First-principles data

| compound | case | functional | remark | result |
|---|---|---|---|---|
| Ru(CH2CHCHCH2)(ads) → Ru(CH2CHCHCH)(ads) + H(ads) on the Ru(0001) surface | - | rev-vdW-DF2 | this method puts whole depositions too far uphill | reaction energy (each species adsorbed separately) -0.28 eV |
| the reaction MoBr* → Mo* + Br* on Mo(321) | - | RPBE//rev-vdW-DF2 | this method puts whole depositions too far uphill | reaction energy (each species adsorbed separately) -0.06 eV |
| methylated a-SiO2 representing SiOCH, with surface densities of 2.8 nm⁻² for Si-CH3 and 1.4 nm⁻² for OH | reaction O-H* + SiMe3(NHSiMe3) → O-SiMe3* + SiMe3(NH2) (SiMe3(NHSiMe3) = hexamethyldisilazane), A = 1.45 nm² per cell | rev-vdW-DF2//r2SCAN+rVV10 | not checked against measurements; one patch of a glass that a learned potential made; the slab may have a lower form | reaction energy (from the separated reactants to the adsorbed products) -1.17 eV; reaction energy (from the separated reactants to the separated products) -0.80 eV; desorption energy of the gaseous product 0.37 eV |
| otherwise hydrogen-covered silicon (001)-(2×1) surface | reaction SiH3* + H* → SiH2* + H2(g) (elimination from an adsorbed fragment; the group's H leaves with the other site's H) at the two atoms of one dimer (Si-SiH3 and Si-H), A = 2.36 nm² per surface cell | r2SCAN+rVV10 | not checked against measurements | reaction energy (to the separated products, at the best site found) 1.35 eV |